First-principles data

InAl3O6 (R-3), ordered R3 structure with 12% unlike-atom pairs
functional: GGA-PBEsol
configurational energy relative to the ordered R3 structure containing 50% unlike pairs: 2.851 meV per atom
harmonic average of the effective mass of holes over crystal directions: 1.809 m_e

YH2F (P4/mmm)
functional: GGA-PBEsol
remark: doubtful
harmonic average of the effective mass of holes over crystal directions: 0.684 m_e

M'-type YTaO4
functional: GGA-PBE
electron band mass: 1.81 m_e

FeMn (Pm-3m)
functional: GGA-PBEsol
formation energy per atom: 0.09 eV atom⁻¹

Hf2ZrO6 (Immm)
functional: MACE-MPA-0 (machine-learned potential)
cell volume per atom: 11.1 Å3/atom

Zn3SSe2 (Cmc21), -4.5% biaxial strain in the (100) plane, other dimensions held
functional: GGA-PBEsol
computed bandgap energy: 1.92 eV

Fe2CoNiB2 (Fmm2), (001) plane strained biaxially by +1.5%
functional: DFT-LDA
remark: doubtful
total magnetic moment per atom: 0.65 μB/atom

SiGe (P3m1), uniaxial strain ∥ [0001]: +1%
functional: Tersoff (force field)
lowest optical phonon frequency at Γ (imaginary shown as negative): 105.0 cm⁻¹

Zn2Cd2SSeTe2 (Pmm2)
functional: SCAN
remark: doubtful: it includes the strain energy of another functional's geometry
formation energy per atom: -0.60 eV atom⁻¹

Na8InHg3Pb4 (P-6m2)
functional: GGA-PBE
a: 5.253 angstrom
c: 20.39 angstrom
mass density: 5.892 g/cm3
avg. NN distance r_NN: 3.207 angstrom
minimum first-shell coordination distance d_min of Hg: 3.033 angstrom
longest Hg bond length in the first coordination shell: 3.692 angstrom

ZrRh3B2 (P6/mmm)
functional: GGA-PBE
DOS near E_F (about ±0.2 eV): 0.399 states/eV per atom

ScTaO4 (P-4m2)
functional: GGA-PBE
computed direct gap E_g,dir: 2.889 eV

Cd3S2Se (P3m1)
functional: GW (G0W0@LDA)
computed bandgap energy: 1.22 eV

Ti2W2Co5Ni (P4/mmm)
functional: SevenNet-0 (machine-learned potential)
cell volume per atom: 12.7 Å3/atom

ZrSeTe, 2D slab, ε_biax = -2% in plane
functional: MS2
DOS near E_F (about ±0.2 eV): 0.271 states/eV per atom
energy relative to the unstrained structure: 8.262 meV per atom
mean in-plane stress (σ_xx + σ_yy)/2 (negative in compression): -1.214 N/m

Ge5Si9 (C2), (001) plane strained biaxially by -0.8%
functional: HSE06@PBE
computed direct gap E_g,dir: 1.492 eV